First-principles data

DFT (r2SCAN) predicts that Ti$_2$Cu$_4$GaAl (P4/mmm, No. 123) has a Re ε$_r$ at 633 nm wavelength of 1.5 and an imaginary part of the relative permittivity at 633 nm of 12.
DFT (r2SCAN) gives Sc$_4$GeSeS$_2$ (P2/m, No. 10) a Re ε$_r$ at 633 nm wavelength of 4.5 and an imaginary part of the relative permittivity at 633 nm of 9.2.
DFT (r2SCAN) gives La$_2$PdAu$_3$Ge$_4$ (P$\bar{4}$m2, No. 115) a Re ε$_r$ at 633 nm wavelength of -0.03 and an imaginary part of the relative permittivity at 633 nm of 19.
DFT (r2SCAN) predicts that PtCuSi (F$\bar{4}$3m, No. 216) has a Re ε$_r$ at 633 nm wavelength of -16 and an imaginary part of the relative permittivity at 633 nm of 3.7.
r²SCAN+rVV10 predicts that La6ZnSe5 (C2/m) has a Re ε$_r$ at 633 nm wavelength of -1.7 and an imaginary part of the relative permittivity at 633 nm of 5.0.
DFT (r2SCAN) gives HfTi$_3$P$_4$ (P3m1, No. 156) a Re ε$_r$ at 633 nm wavelength of -1.7 and an imaginary part of the relative permittivity at 633 nm of 18.
DFT (r2SCAN) gives NbCuAuZn (P4mm, No. 99) a Re ε$_r$ at 633 nm wavelength of -3.5 and an imaginary part of the relative permittivity at 633 nm of 13.
DFT (r2SCAN) gives Hf$_2$Ti$_2$C$_3$ (C2/m, No. 12) a Re ε$_r$ at 633 nm wavelength of 6.2 and an imaginary part of the relative permittivity at 633 nm of 14.
DFT (r2SCAN) gives Ti$_4$ZnAl$_{11}$ (P4mm, No. 99) a Re ε$_r$ at 633 nm wavelength of 4.7 and an imaginary part of the relative permittivity at 633 nm of 28.
DFT (r2SCAN) gives Er$_4$PdGa$_{12}$ (Im$\bar{3}$m, No. 229) a Re ε$_r$ at 633 nm wavelength of -5.6 and an imaginary part of the relative permittivity at 633 nm of 28.
DFT (r2SCAN) gives Ca$_6$Ag$_2$Zn (Fmmm, No. 69) a Re ε$_r$ at 633 nm wavelength of -10 and an imaginary part of the relative permittivity at 633 nm of 4.5.
DFT (r2SCAN) gives HfPd$_{12}$Sn$_3$ (P4/mmm, No. 123) a Re ε$_r$ at 633 nm wavelength of -5.4 and an imaginary part of the relative permittivity at 633 nm of 34.